Crystal	Symmetry	Method	Result
UBa$_3$Li$_2$O$_6$	C2/m	r2SCAN+U	electric field gradient V$_{zz}$ at Li 0.35 ×10²¹ V/m²; EFG asymmetry (Li) 0.04; absolute value of eQV_zz/h at the lithium nucleus 0.340 MHz; highest ν$_{NQR}$(Li) 0.170 MHz
hexagonal W$_2$N$_3$	-	r2SCAN+rVV10	electric field gradient V$_{zz}$ at W 6.98 ×10²¹ V/m²; EFG asymmetry (W) 0.00